| Compound | Theory | Remark | Spread (1σ) over sites in the smallest single-hop diffusion barrier of H among the cations, charge state +1 [eV] | Inter-site standard deviation of the lowest single-step barrier, metal-bound H to hydroxyl, charge +1 [eV] |
|---|---|---|---|---|
| single H atom trapped in an O vacancy in amorphous InGaZnO4, cooled at 3 K/ps | HSE | a learned potential made the glass; not checked against measurements; in r2SCAN it would probably ionise first at some sites | 0.71 | 0.28 |